DFT results

crystal & symmetry & system & method & remark & result \\
\hline
the transition state of the gas-phase ligand exchange PtH2(MeCp)(CH3) + AlH3 → PtH3(MeCp) + AlH2(CH3) & - & singlet path, step 2 of 2 & ωB97X-D3(BJ) & - & Al-C bond distance (bond that forms during the reaction) 2.08 Å; Mayer bond order of the Al–C bond formed in the reaction 0.72 \\
α-MoTe$_{2}$ & - & Sr$_{Mo}$, growth conditions chosen to minimise the dopant's formation energy, chemical potentials of -4.04 eV (Sr) and -0.92 eV (Mo) referenced to the elements & r²SCAN+rVV10 with HSE06 band edges & the defect may not keep this charge in a larger cell; not checked against measurements & formation energy at the VBM for charge state +1 4.96 eV \\
bare anatase TiO2(101) & - & surface Ti atom (bonded to 5 O, and to Br of the adsorbate; 0.8 Å below the adsorbate-free surface's top heavy atom) beside intact adsorbed HBr, coverage 0.86 per nm² & PBEsol ΔSCF on r²SCAN+rVV10 geometries & its lab check passed, but had no case like this; at best metastable, as a reacted form is lower; less sure for a transition metal in a compound & Ti 2p3/2 CLS relative to the substrate component -0.07 eV \\
Si(111), with one H on each top Si atom & - & ordered monolayer of the alkene C9H10 (Si-H* + R-CH=CH2 → Si-CH2CH2R*, R = benzyl), 3.13 molecules per nm², 2 per cell & rev-vdW-DF2 & this kind of calculation missed its lab check; such changes were mostly too negative & surface-dipole contribution to the work function change on coating (vacuum-level step, no band bending) -0.45 eV \\
the reaction cyclo[CCH2CH2CHCHCH2CH2CH]* → cyclo[CCH2CH2CHCHCH2CHCH]* + H* on Rh(100) & - & - & optB88-vdW//rev-vdW-DF2 & not checked against measurements & reaction energy relative to isolated adsorbed species, without coadsorbate interactions -0.52 eV \\
Si2H6 adsorbed on Ge(100)-(2×1), with one OH and one H on each dimer, and every OH on the same side of the row & - & coverage 0.78 per nm², intact & rev-vdW-DF2//r²SCAN+rVV10 & not checked against measurements; at best metastable, as a reacted form is lower in r2SCAN+rVV10 & electronic adsorption energy ΔE$_{ads}$, exothermic negative -0.43 eV \\
the aqueous equilibrium [Ru(HSO4)(H2O)5]⁺ ⇌ [Ru(SO4)(H2O)5] + H⁺ & - & ligand, in any protonation state: sulfate & r²SCAN-D4/SMD//B3LYP-D4 with no outer waters and a literature proton hydration energy & the same calculation in ωB97M-V/SMD missed its lab check; the method's mean absolute error on like measurements is 4.0 log units; a structure keeps a stray imaginary mode & pKa (25 °C) -3.3 \\
solvated second intermediate (INT2) in OH⁻ cleavage of the Si-Si bond of cluster Si(SiH$_{3}$)F$_{2}$-SiH$_{3}$ (Si model) in aqueous solution & - & 2 further explicit waters, etchant at 1 mol/L, associative path; at this point: with the bond broken and a new group on the center & ωB97M-V/SMD//B3LYP-D4 & - & IAO atomic charge at the Si centre 1.63 e; IAO partial charge of the leaving silicon atom -0.23 e; Si-O Wiberg bond order (new bond) 0.82 \\
Co substituting for Ru at the coincidence interface of RuAl(110) with O-terminated α-quartz SiO2(0001) & - & one solute atom per 1.26 nm², matched at 10:6 surface cells, rotated by 0°, SiO2 strained by 1.1% and -1% & PBEsol & not checked against measurements; an idealized interface, with no sites tried inside the SiO2; the partner has distorted; the interface was relaxed in a higher electronic state & energy change on moving the solute from a substitutional site in bulk RuAl to the most stable segregation site -0.55 eV \\
wurtzite AlN & - & Al$_{i}$, total spin moment of 1 μB in the 0 charge state and 0 μB in the -1 charge state, with a metastable structure in the -1 charge state & r²SCAN & such barriers missed their lab check, and real ones can be far lower & classical electron capture barrier at charge 0 from the configuration coordinate diagram 0.13 eV; Marcus barrier for conduction-band electron capture by the 0 charge state 0.13 eV \\
N$_{6}$Ta$_{5}$ & P6$_{3}$/mcm & C$_{i}$ migration, in its equilibrium configuration C kicks out a host N atom and occupies its site & PBEsol on rescaled r²SCAN geometries & not checked against measurements; the real crystal is probably full of vacancies, unlike this ideal one & activation barrier for 3D migration neglecting zero-point vibrational energy 3.70 eV; E$_{m}$ for 3D diffusion (incl. r2SCAN ZPE) 3.68 eV \\
amorphous InGaZnO_x (In/Ga/Zn molar ratio 3/2/1) & - & 102 O atoms, defect-free, melt-quenched sample 5 & r²SCAN & not checked against measurements; a learned potential made the glass & initial-state O 1s XPS shift (std. dev. over atoms) 0.31 eV; lowest initial-state O 1s BE shift relative to the site average -0.64 eV; highest O 1s binding energy shift from the atoms' average in the initial-state approximation 0.63 eV \\
HfO2/SiO2 on Si0.75Ge0.25(001) strained to Si & - & Si atom (bonded to 1 O at 1.68 Å, 1 N at 1.70 Å, 1 Si at 2.31 Å and 1 Ge at 2.33 Å; bonded to the added N; 0.7 Å into the Si0.75Ge0.25 from the Si0.75Ge0.25/SiO2 interface at the channel's upper face) at a Si dangling bond (backed by one Ge, one O and one Si) with added NH2 (charge 0; 0.3 Å into the amorphous SiO2 from the Si0.75Ge0.25/SiO2 interface at the channel's upper face) in a stack & PBEsol ΔSCF on HSE06 geometries & atoms' shifts narrowly missed their lab check; one small model of the interface; the alloy is an ordered stand-in; the frozen core made Si's shifts 12% too large in test molecules & Si 2p core-level shift relative to the mean binding energy inside defect-free Si$_{0.75}$Ge$_{0.25}$ 0.98 eV; silicon 2p chemical shift excluding final-state screening, referred to the average photoemission line inside the Si$_{0.75}$Ge$_{0.25}$ without the defect 0.34 eV; final-state shift ΔE$_{fin}$(Si 2p) relative to the defect-free Si$_{0.75}$Ge$_{0.25}$ interior mean 0.64 eV \\
Ti(CH2)(CH3)Cp2 adsorbed on Si/Ti-terminated Ti5Si3(0001) & - & - & RPBE//rev-vdW-DF2 & the same calculation in rev-vdW-DF2 missed its lab check; a bond is so stretched that an adsorbate may be little more than its pieces; the program warned about an electronic state; an adsorbate's ring lies on the surface, and has nearly left its metal & formation energy, ΔE$_{form}$, using solid Ti, CH$_{4}$ gas and H$_{2}$ gas as references 13.71 eV \\
amorphous InGaZnO_x (In/Ga/Zn molar ratio 2/3/1) & - & O atom (bonded to 2 In, 1 Ga and 1 Zn; 2.56 Å from the defect) at an O vacancy with one H 5.5 Å away (charge +1; as H on metal; the missing O was bonded to 1 In and 2 Ga; the metals nearest to the vacant site are Ga at 1.8 Å, Ga at 2.1 Å, In at 2.3 Å, Ga at 2.8 Å and Ga at 3.3 Å) & LAK on r²SCAN geometries & such values missed their lab check; a learned potential made the glass & ¹⁷O quadrupolar coupling constant C_Q 1.74 MHz \\
surface-hydroxylated α-Al$_{2}$O$_{3}$(0001) with bridge-bonded OH at an areal density of 15.3 nm⁻² & - & band of the symmetric Hf-O stretch of O bonded to two Al and Hf (mixed with the Al-O stretch of O bonded to two Al and Hf; skeletal bend at Al bonded to six O; one mode per cell) at the reacting site after the step O-H* + O-Hf(OH)3* → (O)2Hf(OH)2* + H2O (earlier: HfCl4 binds at O-H and loses Cl as HCl, then H2O replaces the grafted group's Cl with OH, releasing HCl (three times)), A$_{cell}$ = 1.4 nm² & PBEsol & not checked against measurements; the product may have lower forms & integrated IR absorption intensity per cell, polarised along the surface normal 31 km/mol \\